InSb(100) [F-43m] with a Ni2In3(01-11) [P-3m1] overlayer / r2SCAN+rVV10 (remark: this method failed a lab check: work of separation) / work of separation: 1.16 J m⁻²